Crystal	Space group	Theory	Result
Na2Ta3O6	P6322	r2SCAN+rVV10	transparency bandwidth above the lowest plasmon energy 1.91 eV; width of the hyperbolic energy window 0.59 eV; chroma in the L*a*b* color space 8; lightness L* 49; redness (a*) 0.00; color coordinate b* -8
monoclinic Dy$_5$S$_7$	C2/m	DFT (r2SCAN)	transparency bandwidth above the lowest plasmon energy 0.23 eV; width of the hyperbolic energy window 0.61 eV; chroma in the L*a*b* color space 9; lightness L* 46; redness (a*) 0.00; color coordinate b* -9
tetragonal SrZnN	P4/nmm	DFT (r2SCAN)	transparency bandwidth above the lowest plasmon energy 0.00 eV; width of the hyperbolic energy window 0.94 eV; chroma in the L*a*b* color space 5; lightness L* 57; redness (a*) 2; color coordinate b* -4
cubic Y$_3$Th$_{12}$P$_{16}$	Im-3m	DFT (r2SCAN)	transparency bandwidth above the lowest plasmon energy 0.00 eV; width of the hyperbolic energy window 0.00 eV; chroma in the L*a*b* color space 2; lightness L* 61; redness (a*) 0.00; color coordinate b* -2
rhombohedral NaY$_4$Se$_5$	R-3m	r2SCAN+rVV10	transparency bandwidth above the lowest plasmon energy 0.63 eV; width of the hyperbolic energy window 0.41 eV; chroma in the L*a*b* color space 49; lightness L* 44; redness (a*) 48; color coordinate b* 8
cubic LiMgGe	F-43m	DFT (r2SCAN)	transparency bandwidth above the lowest plasmon energy 0.00 eV; width of the hyperbolic energy window 0.00 eV; chroma in the L*a*b* color space 49; lightness L* 59; redness (a*) 41; color coordinate b* 28
hexagonal BaAu$_2$	P6/mmm	DFT (r2SCAN)	transparency bandwidth above the lowest plasmon energy 0.00 eV; width of the hyperbolic energy window 0.00 eV; minimum principal-axis plasma energy ħω_p,min 3.20 eV
orthorhombic Y$_8$B$_9$F$_8$	Amm2	r2SCAN+rVV10	transparency bandwidth above the lowest plasmon energy 0.00 eV; width of the hyperbolic energy window 1.56 eV; chroma in the L*a*b* color space 10; lightness L* 60; redness (a*) -10; color coordinate b* -1
rhombohedral SrYS$_2$	R-3m	DFT (r2SCAN)	transparency bandwidth above the lowest plasmon energy 1.79 eV; width of the hyperbolic energy window 0.00 eV; chroma in the L*a*b* color space 59; lightness L* 49; redness (a*) 43; color coordinate b* 40
tetragonal Cs$_2$Mg$_4$In$_2$P$_3$	I4/mmm	r2SCAN+rVV10	transparency bandwidth above the lowest plasmon energy 0.76 eV; width of the hyperbolic energy window 1.82 eV; chroma in the L*a*b* color space 38; lightness L* 59; redness (a*) 28; color coordinate b* 25
hexagonal Ti$_3$S$_4$	P6$_3$/m	DFT (r2SCAN)	transparency bandwidth above the lowest plasmon energy 0.00 eV; width of the hyperbolic energy window 0.00 eV; chroma in the L*a*b* color space 5; lightness L* 67; redness (a*) -3; color coordinate b* 3
orthorhombic Rb$_2$TlPo$_6$	Immm	r2SCAN+rVV10	transparency bandwidth above the lowest plasmon energy 0.00 eV; width of the hyperbolic energy window 2.98 eV; chroma in the L*a*b* color space 5; lightness L* 86; redness (a*) -1; color coordinate b* 5
Ca2AuN	Cmcm	r2SCAN+rVV10	transparency bandwidth above the lowest plasmon energy 0.00 eV; width of the hyperbolic energy window 0.66 eV; chroma in the L*a*b* color space 0.00; lightness L* 73; redness (a*) 0.00; color coordinate b* 0.00
Cs2RbCl2	R-3m	DFT (r2SCAN)	transparency bandwidth above the lowest plasmon energy 5.35 eV; width of the hyperbolic energy window 0.85 eV; chroma in the L*a*b* color space 23; lightness L* 22; redness (a*) -21; color coordinate b* 7
hexagonal Cs$_3$LiO	P6$_3$/mcm	DFT (r2SCAN)	transparency bandwidth above the lowest plasmon energy 0.15 eV; width of the hyperbolic energy window 0.00 eV; chroma in the L*a*b* color space 31; lightness L* 40; redness (a*) 15; color coordinate b* 28
tetragonal K$_2$Au	I4/mcm	DFT (r2SCAN)	transparency bandwidth above the lowest plasmon energy 0.53 eV; width of the hyperbolic energy window 0.09 eV; chroma in the L*a*b* color space 22; lightness L* 59; redness (a*) 11; color coordinate b* 19
Ba2HfNbO6	P4/mmm	r2SCAN+rVV10	transparency bandwidth above the lowest plasmon energy 2.83 eV; width of the hyperbolic energy window 0.53 eV; chroma in the L*a*b* color space 14; lightness L* 47; redness (a*) -2; color coordinate b* 14
rhombohedral NaCa$_3$F$_6$	R-3m	DFT (r2SCAN)	transparency bandwidth above the lowest plasmon energy 8.21 eV; width of the hyperbolic energy window 1.51 eV; chroma in the L*a*b* color space 24; lightness L* 33; redness (a*) 21; color coordinate b* -13
rhombohedral Ba$_2$Hg$_2$As	R-3m	DFT (r2SCAN)	transparency bandwidth above the lowest plasmon energy 0.00 eV; width of the hyperbolic energy window 0.31 eV; chroma in the L*a*b* color space 6; lightness L* 74; redness (a*) -3; color coordinate b* -5
hexagonal Li$_3$RaHg$_2$	P6/mmm	DFT (r2SCAN)	transparency bandwidth above the lowest plasmon energy 0.17 eV; width of the hyperbolic energy window 0.00 eV; chroma in the L*a*b* color space 12; lightness L* 89; redness (a*) -4; color coordinate b* 12
tetragonal Y$_2$BiTh$_2$O$_6$	I4/mmm	DFT (r2SCAN)	transparency bandwidth above the lowest plasmon energy 1.00 eV; width of the hyperbolic energy window 1.47 eV; chroma in the L*a*b* color space 17; lightness L* 38; redness (a*) 1; color coordinate b* -17
tetragonal Na$_2$Sr$_2$Hg	P4/mmm	DFT (r2SCAN)	transparency bandwidth above the lowest plasmon energy 0.00 eV; width of the hyperbolic energy window 0.00 eV; chroma in the L*a*b* color space 5; lightness L* 88; redness (a*) 1; color coordinate b* 5
hexagonal KYI$_3$	P6$_3$/m	r2SCAN+rVV10	transparency bandwidth above the lowest plasmon energy 2.97 eV; width of the hyperbolic energy window 1.28 eV; chroma in the L*a*b* color space 2; lightness L* 37; redness (a*) 1; color coordinate b* -2
trigonal Sr$_5$Au$_4$Te$_3$	P-3m1	r2SCAN+rVV10	transparency bandwidth above the lowest plasmon energy 0.00 eV; width of the hyperbolic energy window 0.51 eV; chroma in the L*a*b* color space 18; lightness L* 62; redness (a*) 5; color coordinate b* 17
cubic Sr$_3$SnN	Pm-3m	DFT (r2SCAN)	transparency bandwidth above the lowest plasmon energy 0.00 eV; width of the hyperbolic energy window 0.00 eV; chroma in the L*a*b* color space 14; lightness L* 50; redness (a*) -6; color coordinate b* -13
2H-TaTe2	P63/mmc	r2SCAN+rVV10	transparency bandwidth above the lowest plasmon energy 0.00 eV; width of the hyperbolic energy window 0.11 eV; chroma in the L*a*b* color space 5; lightness L* 67; redness (a*) -5; color coordinate b* 1
YSeS	P4/nmm	DFT (r2SCAN)	transparency bandwidth above the lowest plasmon energy 0.00 eV; width of the hyperbolic energy window 2.03 eV; chroma in the L*a*b* color space 48; lightness L* 78; redness (a*) 1; color coordinate b* 48
rhombohedral SrCu$_2$Ga	R-3m	DFT (r2SCAN)	transparency bandwidth above the lowest plasmon energy 0.00 eV; width of the hyperbolic energy window 0.47 eV; chroma in the L*a*b* color space 12; lightness L* 81; redness (a*) 8; color coordinate b* 8
rhombohedral KZrS$_2$	R-3m	r2SCAN+rVV10	transparency bandwidth above the lowest plasmon energy 0.86 eV; width of the hyperbolic energy window 1.18 eV; chroma in the L*a*b* color space 23; lightness L* 43; redness (a*) 2; color coordinate b* -23
hexagonal K$_2$Cu$_3$S$_3$	P-62m	r2SCAN+rVV10	transparency bandwidth above the lowest plasmon energy 1.67 eV; width of the hyperbolic energy window 1.24 eV; chroma in the L*a*b* color space 15; lightness L* 30; redness (a*) 1; color coordinate b* -15
orthorhombic TaBr$_2$F$_2$	Cmmm	DFT (r2SCAN)	transparency bandwidth above the lowest plasmon energy 2.17 eV; width of the hyperbolic energy window 1.64 eV; chroma in the L*a*b* color space 16; lightness L* 39; redness (a*) 15; color coordinate b* 2
trigonal NaBe$_2$As$_2$	P-3m1	r2SCAN+rVV10	transparency bandwidth above the lowest plasmon energy 0.00 eV; width of the hyperbolic energy window 0.62 eV; chroma in the L*a*b* color space 42; lightness L* 70; redness (a*) 16; color coordinate b* 39